DFT results

When the gas-phase oxidative addition Ru(C2H5)Cp(CO) + SiH2Cl2 → RuH(SiHCl2)(C2H5)Cp(CO) is calculated with PBE0-D3(BJ)//ωB97X-D3(BJ) (remark: the same calculation in ωB97M-V missed its lab check on transition metals' reaction enthalpies; the bond is only partly broken in the product), the ΔH of reaction at 298 K is -123.8 kJ mol⁻¹.

We ran ωB97M-V//ωB97X-D3(BJ) on the GeCl3 + CH3Cl abstraction channel of the gas-phase GeCl4 + CH3 reaction and found that its ΔH of reaction at 298 K is 25.9 kJ mol⁻¹, its ΔG of reaction at 100 °C and 1 bar is 16.2 kJ mol⁻¹, its ΔG of reaction at 200 °C and 1 bar is 14.1 kJ mol⁻¹, its ΔG of reaction at 300 °C and 1 bar is 12.2 kJ mol⁻¹ and its ΔG of reaction at 400 °C and 1 bar is 10.6 kJ mol⁻¹.

We ran CCSD(T)//ωB97X-D3(BJ) on the gas-phase formation of Cu(SiH3) and HCl from CuCl and SiH4 by silylation (remark: not checked against measurements) and found that its ΔH of reaction at 298 K is 64.9 kJ mol⁻¹.

When the gas-phase reaction B(NEtMe)3 + H2O → B(NEtMe)2(OH) + HNEtMe is calculated with PBE0-D3(BJ) (remark: not checked against measurements), the enthalpy change of the reaction at 298 K is -28.0 kJ mol⁻¹ and the entropy of reaction at 298 K and 1 bar is 49 J/(mol K).

We ran ωB97M(2)//PBE0-D3(BJ) on the gas-phase reaction Co(EtCp)2 + NH3 → Co(EtCp)(NH2) + EtCpH (remark: not checked against measurements; far from the other functionals; a ground state's spin is unsure) and found that its enthalpy change of the reaction at 298 K is 261.7 kJ mol⁻¹.

When the gas-phase reaction Ag(NEtMe) → AgH + MeN=CHMe is calculated with ωB97M(2)//PBE0-D3(BJ) (remark: not checked against measurements), the enthalpy change of the reaction at 298 K is 25.1 kJ mol⁻¹.

We ran r²SCAN-D4//ωB97X-D3(BJ) on the gas-phase ligand exchange MoF6 + SiCl4 → MoClF5 + SiCl3F (remark: not checked against measurements) and found that its ΔH of reaction at 298 K is -25.2 kJ mol⁻¹.

When the gas-phase reaction SiF3CH3 → CH3F + SiF2 is calculated with optB88-vdW//PBE0-D3(BJ) (remark: not checked against measurements), the molar reaction enthalpy at 298 K is 374.0 kJ mol⁻¹.

We ran CCSD(T)//PBE0-D3(BJ) on the gas-phase reaction MoF5 + NH3 → MoF4(NH2) + HF (remark: not checked against measurements) and found that its enthalpy change of the reaction at 298 K is -36.4 kJ mol⁻¹.

When the gas-phase reaction GaH2(nPr) → GaH + C3H8 is calculated with PBE0-D3(BJ) (remark: not checked against measurements), the enthalpy change of the reaction at 298 K is 48.4 kJ mol⁻¹ and the entropy of reaction at 298 K and 1 bar is 123 J/(mol K).

When the gas-phase reaction InMe2(OtBu) → InMe2(OH) + Me2C=CH2 is calculated with CCSD(T)//PBE0-D3(BJ) (remark: not checked against measurements), the enthalpy change of the reaction at 298 K is 59.5 kJ mol⁻¹.

When the gas-phase reaction Hf(NMe2)3(OEt) → Hf(NMe2)3(OH) + C2H4 is calculated with ωB97M(2)//PBE0-D3(BJ) (remark: not checked against measurements), the enthalpy change of the reaction at 298 K is 65.4 kJ mol⁻¹.

When the gas-phase protolysis Ir(EtCp)(cod) + CH3OH → Ir(CH3O)(cod) + EtCpH (EtCpH: 1-ethylcyclopentadiene, cod: 1,5-cyclooctadiene) is calculated with PW6B95-D3(BJ)//ωB97X-D3(BJ) (remark: the same calculation in ωB97M-V missed its lab check on transition metals' reaction enthalpies), the ΔH of reaction at 298 K is 190.4 kJ mol⁻¹.

When the gas-phase reaction HfCl4 + Si(OH)(OSiH3)3 → Hf(OSi(OSiH3)3)Cl3 + HCl (second reactant: a molecular model of a lone silanol; surface modeled: silica) is calculated with PW6B95-D3(BJ)//ωB97X-D3(BJ) (remark: not checked against measurements), the ΔH of reaction at 298 K is -19.2 kJ mol⁻¹.

We ran ωB97M(2)//PBE0-D3(BJ) on the gas-phase reaction SiCl2F2 → SiClF2 + Cl and found that its molar reaction enthalpy at 298 K is 480.6 kJ mol⁻¹.

When the gas-phase reaction B(NEt2)3 + NH3 → B(NH2)(NEt2)2 + HNEt2 is calculated with PBE0-D3(BJ) (remark: not checked against measurements), the enthalpy change of the reaction at 298 K is -4.5 kJ mol⁻¹ and the entropy of reaction at 298 K and 1 bar is 50 J/(mol K).

When the gas-phase reaction SiMe3(NHSiMe3) + NH3 → SiMe2(NH2)(NHSiMe3) + CH4 is calculated with ωB97M-V//PBE0-D3(BJ) in PySCF, the enthalpy change of the reaction at 298 K is -67.2 kJ mol⁻¹.

When the gas-phase reaction Al(CH3O)(CH3)2 → Al(CH3O) + C2H6 is calculated with PBE0-D3(BJ) (remark: not checked against measurements), the molar reaction enthalpy at 298 K is 106.8 kJ mol⁻¹ and the entropy of reaction at 298 K and 1 bar is 106 J/(mol K).

When the gas-phase reaction Al(CH3CH(CH3)O)I2 → AlHI2 + CH3C(CH3)O is calculated with PBE0-D3(BJ) (remark: not checked against measurements), the molar reaction enthalpy at 298 K is 180.0 kJ mol⁻¹ and the entropy of reaction at 298 K and 1 bar is 174 J/(mol K).

When the gas-phase reaction CH2C(OH)CHCO → CH2C(CH)OH + CO is calculated with rev-vdW-DF2//PBE0-D3(BJ) (remark: not checked against measurements; a species has a lower, rearranged form), the molar reaction enthalpy at 298 K is 314.7 kJ mol⁻¹.

When the gas-phase reaction WOI → WI + O is calculated with r²SCAN-D4//PBE0-D3(BJ) (remark: not checked against measurements), the molar reaction enthalpy at 298 K is 725.6 kJ mol⁻¹.

We ran ωB97M(2)//PBE0-D3(BJ) on the gas-phase reaction Sc(OEt)3 + H2O → Sc(OH)(OEt)2 + EtOH (remark: not checked against measurements) and found that its enthalpy change of the reaction at 298 K is 9.0 kJ mol⁻¹.

When the gas-phase reaction Al(CH3CH(CH2)CH3)Cl2 → Al(CH3CHCH2)Cl2 + CH3 is calculated with rev-vdW-DF2//PBE0-D3(BJ) (remark: not checked against measurements), the molar reaction enthalpy at 298 K is 313.6 kJ mol⁻¹.

We ran ωB97M(2)//PBE0-D3(BJ) on the gas-phase reaction Ir(MeCp)(chd) + H2O → Ir(OH)(chd) + MeCpH (chd: 1,3-cyclohexadiene) (remark: not checked against measurements) and found that its enthalpy change of the reaction at 298 K is 212.0 kJ mol⁻¹.